Simulation summary

Crystal & Symmetry & Case & Theory & Remark & Result \\
\hline
Al8SbAs7 & F-43m & Sn on Sb's site, an ordered alloy & r2SCAN with HSE06 band edges + a polaron self-interaction correction & may be too deep; this method missed its lab check & transition level above valence band (0/-1) 0.81 eV; transition level below conduction band (0/-1) 0.84 eV \\
single Ni adatom on a free-standing 2H WS$_{2}$ monolayer with 2% in-plane biaxial compression & - & - & dielectric-dependent range-separated hybrid r2SCAN & a charge is only barely stable; such values missed their lab check & transition level above valence band (0/-1) 3.01 eV; transition level below conduction band (0/-1) 0.12 eV; transition level relative to the vacuum level (0/-1) -3.35 eV \\
c-Si & - & Pt on a lattice site paired with Ge on a lattice site (Pt$_{Si}$–Ge$_{Si}$), total spin moment of 0 μB in the +2 charge state and 1 μB in the +1 charge state & r2SCAN & the pair isn't bound at some charges; one charge would lose its carrier to a band; this method missed its lab check & transition level above valence band (+2/+1) -0.03 eV; transition level below conduction band (+2/+1) 0.80 eV \\
ordered Mg$_{0.25}$Zn$_{0.75}$Se & P$\bar{4}$3m, no. 215 & Na interstitial defect (Na$_{i}$), atomically ordered alloy & DD-RSH-CAM + a hydrogenic model with r2SCAN's band mass & a lower state may be missing; this method missed its lab check & transition level above valence band (+1/0) 3.34 eV; transition level below conduction band (+1/0) 0.03 eV \\
Zn_Hf in free-standing monolayer 1T-HfS$_{2}$ & - & - & dielectric-dependent range-separated hybrid r2SCAN & one charge is never the lowest in HSE06 (negative U); such values missed their lab check & transition level above valence band (+2/+1) 0.97 eV; transition level below conduction band (+2/+1) 2.08 eV; transition level relative to the vacuum level (+2/+1) -6.52 eV; transition level above valence band (+1/0) 0.51 eV; transition level below conduction band (+1/0) 2.54 eV; transition level relative to the vacuum level (+1/0) -6.98 eV \\
ordered AlSb$_{0.5}$As$_{0.5}$ & P$\bar{4}$m2, no. 115 & Ge replacing As (Ge$_{As}$), atomically ordered alloy & r2SCAN+rVV10 with HSE06 band edges & spin-orbit coupling matters here, and is left out; may be too deep; only probably shallow; this method missed its lab check & transition level above valence band (0/-1) 0.12 eV; transition level below conduction band (0/-1) 1.22 eV \\
Si2CN4 & Aea2 & Rh on Si's site & DD-RSH-CAM & less sure for a partly filled d or f shell; the carriers may be the host's own; a charge may not be stable & transition level above valence band (+3/+1) 0.61 eV; transition level below conduction band (+3/+1) 6.85 eV; transition level above valence band (-2/-3) 6.26 eV; transition level below conduction band (-2/-3) 1.19 eV; transition level above valence band (-3/-4) 6.88 eV; transition level below conduction band (-3/-4) 0.58 eV \\
InAl7N8 & Cm & Pt on Al's site, an ordered alloy, on the 2a site with 4 N neighbours at a mean 1.91 Å & DD-RSH-CAM & spin-orbit coupling matters here, and is left out; less sure for a partly filled d or f shell; a charge may not be stable & transition level above valence band (+3/+2) 0.07 eV; transition level below conduction band (+3/+2) 5.15 eV \\
diamond (C) & - & Sc on a lattice site (Sc$_{C}$), total spin moment of 0 μB in the +1 charge state and 1 μB in the 0 charge state & HISS & the spin is unsure; may be a broken-symmetry spin state; this method missed its lab check & transition level above valence band (+1/0) 1.17 eV; transition level below conduction band (+1/0) 4.85 eV \\
zinc-blende InP & F-43m & interstitial N & HSE06 & a lower state may be missing; a charge may not be stable; this method missed its lab check & transition level above valence band (+2/+1) 0.15 eV; transition level below conduction band (+2/+1) 1.26 eV \\
Al7BN8 & Cm & Li on B's site, an ordered alloy & DD-RSH-CAM & - & transition level above valence band (-1/-2) 2.01 eV; transition level below conduction band (-1/-2) 3.88 eV \\
wurtzite AlN & P6$_{3}$mc, no. 186 & K replacing Al (K$_{Al}$), total spin moment of 0 μB in the +2 charge state and 1 μB in the +1 charge state & DD-r2SCAN & the spin is unsure; may be a broken-symmetry spin state & transition level above valence band (+2/+1) 1.18 eV; transition level below conduction band (+2/+1) 5.47 eV \\
MgZnSe2 & P-4m2 & Fe on Mg's site, an ordered alloy & r2SCAN+rVV10 with HSE06 band edges & less sure for a partly filled d or f shell; a charge may not be stable; the host's gap may be too narrow; this method missed its lab check & transition level above valence band (0/-1) 2.89 eV; transition level below conduction band (0/-1) 0.05 eV \\
Lu_Mo point defect in suspended monolayer 2H-MoS$_{2}$ & - & - & r2SCAN+rVV10 & such values missed their lab check & transition level above valence band (+1/0) -0.17 eV; transition level below conduction band (+1/0) 1.94 eV; transition level relative to the vacuum level (+1/0) -6.33 eV; transition level above valence band (0/-1) 0.76 eV; transition level below conduction band (0/-1) 1.01 eV; transition level relative to the vacuum level (0/-1) -5.40 eV \\
normal spinel MgAl$_{2}$O$_{4}$ & - & Cd replacing Al (Cd$_{Al}$) & r2SCAN with HSE06 band edges + a polaron self-interaction correction & may be too deep; the host's gap may be too narrow; this method missed its lab check & transition level above valence band (0/-1) 2.30 eV; transition level below conduction band (0/-1) 4.89 eV \\
bixbyite In$_{2}$O$_{3}$ & - & O-site vacancy paired with Hf replacing In (V$_{O}$–Hf$_{In}$), at the In site with 6 O neighbors (average distance 2.19 Å), spin moment 0 μB in the +3 charge state and 1 μB in the +2 charge state & HSE06 & the pair isn't bound at some charges & transition level above valence band (+3/+2) 2.32 eV; transition level below conduction band (+3/+2) 0.28 eV \\